We ran DFT (r2SCAN) on Zr₂AsTe (P6₃/mmc, #194) (remark: metallic, and in good metals electrons carry most of the heat) and found that its bulk over shear modulus is 1.93, its longitudinal sound speed is 4.94 km/s, its transverse sound speed is 2.74 km/s, its mean sound speed is 3.05 km/s, its Debye temperature is 320 K and its minimum lattice thermal conductivity is 0.72 W/(m K). When SrNpO₂(SeO₃)₂ (P-1, #2) is calculated with r2SCAN+U, the energy above hull is 16 meV/atom and the density is 5.14 g/cm³.